formula & space group & case & experiment & theory & remark & result \\
\hline
In2GaSe2S & P3m1 & - & - & LDA & - & calculated lowest direct band-gap energy E_dir 0.518 eV \\
ordered Hg0.4Cd0.6S0.8Te0.2 & R3m & (10-10) in-plane biaxial strain of +2.25% & - & SevenNet-0 (machine-learned potential) & - & elastic strain energy 5.069 meV per atom; half-trace of the in-plane stress tensor (compression negative) 1.263 GPa \\
MnNi7 & Fm-3m & at 16 GPa & - & OFR2 & - & DOS within ~0.2 eV of E_F 1.031 states/eV per atom; spin polarisation near the Fermi level -54.19 %; largest local magnetic moment (spin contribution) 3.223 μ_B \\
Zr4GaSi & I422 & pressure: 6 GPa & - & optPBE-vdW & - & DOS within ~0.2 eV of E_F 0.739 states/eV per atom \\
MnGa2S2Se2 & P1 & - & - & r2SCAN+rVV10 & - & harmonic average of the effective mass of holes over crystal directions 0.479 m_0; largest local magnetic moment (spin contribution) 4.342 μ_B \\
MoPF6 & R-3 & - & - & r2SCAN50 & - & strong-absorption onset (α = 10 μm⁻¹) 7.676 eV; optical reflectance for 589 nm light 5.388 %; optical constant n at 589 nm 1.605; extinction coefficient k at 589 nm 0.000; optical constant n at 193 nm 1.786; extinction coefficient k at 193 nm 0.000 \\
Cu2CdGeS4 & C2 & - & Cu2CdGeS4 (orthorhombic, Pmn21): band gap 2.05 eV & SCAN0 & - & calculated bandgap 2.67 eV \\
C2H2N2O & Pnma & at 2 GPa & - & r2SCAN+D3(BJ)-ATM & - & V/N 9.7 Å³/atom \\
TaNb4 & C2/m & - & - & HSE06 & - & V/N 17.9 Å³/atom \\
RbCuCoTe2 & I-4m2 & - & - & PBEsol & - & DOS within ~0.2 eV of E_F 0.990 states/eV per atom; spin polarisation near the Fermi level -61.08 %; largest local magnetic moment (spin contribution) 1.419 μ_B \\
W3Ti2Si2C7 & R3m & [0001] axis strained uniaxially by +1% & - & r2SCAN & - & a-axis length 3.188 Å; length of lattice vector c 58.58 Å; density ρ 7.609 g cm⁻³; mean nearest-neighbor separation 1.971 Å; minimum distance from Ti to its nearest neighbors 1.981 Å; largest Ti–ligand distance in the first coordination shell 2.167 Å \\
KBaTa2O6 & Fm-3m & - & - & MS2 & - & V/N 13.2 Å³/atom \\
Zr2I4BrCl & Pm & at 6 GPa & - & rev-vdW-DF2 & - & DOS within ~0.2 eV of E_F 0.355 states/eV per atom \\
AsFCl2 & Cm & pressure: 1 GPa & - & HSE06+D3(BJ) & - & calculated lowest direct band-gap energy E_dir 4.542 eV; harmonic average of the effective mass of holes over crystal directions 1.419 m_0 \\
Mn2N & Pbcn & ferromagnetic order & Mn2N (orthorhombic, Pbcn): ordered moment 1.6 μB (for Mn, 120 K) & HSE12s & - & largest local magnetic moment (spin contribution) 3.504 μ_B \\
Y2Hf3N4 & P-3m1 & - & - & r2SCAN & - & V/N 14.1 Å³/atom \\
TaW3Cu2 & Cmmm & -1.5% uniaxial strain along [010] & - & r2SCAN+SOC & - & DOS within ~0.2 eV of E_F 0.655 states/eV per atom \\
Co4Cu5 & I4/mmm & - & - & PBEsol & - & calculated bandgap 0.00 eV \\
Ti2W5 & Fmmm & ε_biax = -2.25% in the (001) plane, all other strains zero & - & PBEsol & - & DOS within ~0.2 eV of E_F 0.860 states/eV per atom; elastic strain energy 32.01 meV per atom; half-trace of the in-plane stress tensor (compression negative) -14.99 GPa \\
InGa2Se3 & C2/m & - & - & r2SCAN+D3(BJ) & - & m_e* 0.24 m_0 \\
CoS & P6_3/mmc & - & CoS (α): formation enthalpy -19.8 kcal/mol (298 K) & MACE-MPA-0 (machine-learned potential) & - & E_form -0.23 eV atom⁻¹ \\
Pb3SnSe4 & R-3m & - & - & PET-OMAD-S (machine-learned potential) & - & V/N 27.9 Å³/atom \\
Co4Pd3 & I4/mmm & - & - & PET-OMat-S (machine-learned potential) & without LO-TO splitting & top zone-centre optical mode 249 cm⁻¹ \\
Fe6AlSnC2 & I4/mmm & - & - & r2SCAN & - & magnetic moment 1.15 μ_B/atom \\